With PET-OMAD-S (machine-learned potential), we obtain for Au4 Mg1 Ti1 in Cmmm (remark: without LO-TO splitting) a highest Γ-point phonon frequency of 257 cm^-1.
With DFT-PBEsol, we obtain for Ga6 Hf1 Ti1 in P4/mmm (cell parameters taken from ScHfGa6) a phonon-limited basal-plane resistivity at 300 K of 21.38 μΩ cm, a phonon-limited resistivity along the c axis at 300 K of 21.10 μΩ cm, a λ_e-ph of 0.863 and an electronic mean free path at T = 300 K of 4.533 nm.
Calculations on Ba2SrNAs in P4/mmm with DFT (r2SCAN) yield a softest optical mode frequency at q = 0 (negative if unstable) of -68.10 cm^-1.
Calculations on Cs2NaZnF6 in Fm-3m with r2SCAN+D3(BJ) (remark: doubtful: the average over energy may be far from the value at the Fermi level itself, and can even change the other way) yield an electronic DOS in a window of about ±0.2 eV centered on the Fermi energy of 0.898 states/eV per atom.
Calculations on Al1 S1 Se2 Te1 Tl1 Zn1 in P1 with r2SCAN+rVV10 yield a m_h* (harmonic average over directions) of 0.293 m₀ and an E_mix (ref. ZnTlAlSe3Te and ZnTlAlS3Te, both P1) of -1.994 meV atom⁻¹.
With PET-OMat-S (machine-learned potential), we obtain for Pb3 Se4 Zn1 in P4/mmm a volume of 27.9 Å³/atom.
Calculations on Si3 Sn1 in Pmmn (-1.5% (010) biaxial strain) with DFT-PBEsol yield a strain-induced change in total energy of 5.474 meV atom⁻¹ and a mean in-plane stress σ_∥ (positive = tensile) of -2.463 GPa.
Calculations on CsScO2 in R-3m with DFT (r2SCAN) (remark: without LO-TO splitting) yield a highest Γ-point phonon frequency of 502 cm^-1.
With DFT (LDA), we obtain for K1 Se3 Sn1 in P-1 a m_h* (harmonic average over directions) of 0.996 m₀.
With MACE-MPA-0 (machine-learned potential), we obtain for N1 Sn1 Zr2 in P63/mmc a softest optical mode frequency at q = 0 (negative if unstable) of 68.95 cm^-1.
Calculations on Ag1 Pt5 in P4/mmm with optB88-vdW yield an electronic DOS in a window of about ±0.2 eV centered on the Fermi energy of 1.503 states/eV per atom.
With PET-MAD-S 1.6+D3(BJ) (machine-learned potential), we obtain for Al1 Cs3 H3 Sb3 Sc2 in R3 (remark: without LO-TO splitting) a highest Γ-point phonon frequency of 1672 cm^-1.
With DFT (r2SCAN), we obtain for Ca4 Pd1 Pt1 in C2/m an electronic DOS in a window of about ±0.2 eV centered on the Fermi energy of 0.406 states/eV per atom, an arithmetic mean of the Voigt and Reuss shear moduli of 7.56 GPa, a polycrystalline Young's modulus (Hill) of 20.42 GPa, a Voigt-Reuss-Hill Poisson ratio ν_VRH of 0.350, an aggregate compressional wave velocity V_P of 2.888 km s⁻¹ and a polycrystalline transverse sound velocity of 1.386 km s⁻¹.
With SCAN, we obtain for Cs2 S2 Se2 Sn2 Sr1 in C2/m (remark: doubtful: it includes the strain energy of another functional's geometry) an E_mix (ref. Cs2SrSn2Se4 and Cs2SrSn2S4, both C2/m) of -0.930 meV atom⁻¹.
With DFT-PBEsol, we obtain for Sc2 Se1 Te1 in P-6m2 (uniaxially strained by +3% along [0001]) an in-plane ρ_0 × λ (⊥ c) of 19.66 10⁻¹⁶ Ω m², a ρλ along the c-axis of 14.97 10⁻¹⁶ Ω m², a strain-induced change in total energy of 5.239 meV atom⁻¹ and a uniaxial tensile stress (negative in compression) of 2.152 GPa.
Calculations on As1 Cu3 S4 in P-43m (uniaxially strained by +2% along [110]) with OFR2 yield an electronic DOS in a window of about ±0.2 eV centered on the Fermi energy of 0.330 states/eV per atom, a strain-induced change in total energy of 1.698 meV atom⁻¹ and a uniaxial tensile stress (negative in compression) of 1.346 GPa.
Calculations on NaHgSbS4 in I-4 with PET-MAD-S 1.6+D3(BJ) (machine-learned potential) yield a softest optical mode frequency at q = 0 (negative if unstable) of 32.95 cm^-1.
With MS1, we obtain for NbRhCo4 in F-43m a net magnetization of 1.07 μB/atom.
Calculations on Cd3GeI8 in R-3m (-0.5% biaxial strain in the (0001) plane) with HISS yield a calculated band-gap energy of 2.73 eV.
With DFT (r2SCAN), we obtain for Cd1 Pb1 Se4 Sn2 in P2/m (uniaxially strained by -0.75% along [100]) a volume of 26.7 Å³/atom.
With PET-OMAD-S+D3(BJ) (machine-learned potential), we obtain for Ba1 Ca1 Se4 Sr2 in P2/m (uniaxially strained by -1% along [100]) (remark: without LO-TO splitting) a highest Γ-point phonon frequency of 192 cm^-1.
Calculations on graphite (carbon) in P63/mmc with rVV10 yield a softest optical mode frequency at q = 0 (negative if unstable) of 44.86 cm^-1.
As measured, NH4Cl (solid, Pm-3m) has a static permittivity of 6.96 (298 K, at 2 MHz). Calculations on NH4Cl in P-43m with DFT-PBEsol yield a static dielectric constant of 6.8.
With r2SCAN+rVV10, we obtain for GaPOS3 in P1 (+2.4% uniaxial strain along [001]) a calculated band-gap energy of 3.33 eV.